r2SCAN meta-GGA gives CeMn2Ga2C in P4/mmm a calculated VBM–CBM gap of 0.0 eV.
r2SCAN meta-GGA predicts that CsRbSn2 in C2/c has a calculated VBM–CBM gap of 1.1 eV.
DD-r2SCANH with spin-orbit coupling gives F$_4$GeSr in Cmcm, No. 63 a calculated VBM–CBM gap of 7.2 eV.
r2SCANh predicts that HgTiO3 in R-3c has a calculated VBM–CBM gap of 2.6 eV.